According to HSE06, Au at the Si position in 4H-SiC in P6<sub>3</sub>mc, #186 (4H polytype, charge 0, spin 3/2, on the hexagonal site of Si, about C3v symmetry, nucleus: C with 3 Si at 1.85 to 1.86 Å and 1 Au at 2.12 Å, 2.12 Å from the atom with the most spin, mean of 3 alike) has an A<sub>iso</sub>(¹³C) of 12.0 MHz, a dipolar ¹³C hyperfine coupling constant T (A∥ = a<sub>iso</sub> + 2T) of 10.9 MHz, a N↑ − N↓ in the atom's Voronoi cell of 0.401 electrons, a l = 0 projected spin population in the atom's PAW sphere of 0.012 electrons and a net p-electron spin within the atom's projector augmented-wave sphere of 0.213 electrons. At the r2SCAN on HSE06 geometries level, Au at a substitutional site in C in Fd-3m, #227 (charge -2, spin 1/2, about Cs symmetry, nucleus: C with 4 C at 1.52 to 1.55 Å, 5.35 Å from the atom with the most spin, mean of 2 alike) (remark: in a test radical the isotropic part was over 25% off the all-electron value) shows an A<sub>iso</sub>(¹³C) of 28.2 MHz and a dipolar ¹³C hyperfine coupling constant T (A∥ = a<sub>iso</sub> + 2T) of 1.96 MHz.